- the gas-phase ion-pair formation e⁻ + HfCl3(OEt) → HfCl2(OEt)⁺ + Cl⁻ + e⁻: r2SCAN-D4//ωB97X-D3(BJ) (remark: not checked against measurements) thermodynamic energy threshold E_thr at 0 K 8.76 eV
- surface step BHOC(CF3)(CHC(CF3)(O))* → BOC(CF3)(CHC(CF3)(O))* + H* on the Ru(0001) surface: optB88-vdW//rev-vdW-DF2 (remark: the same calculation in rev-vdW-DF2 missed its lab check) ETS − EIS, with the adsorbed reactant as initial state 0.23 eV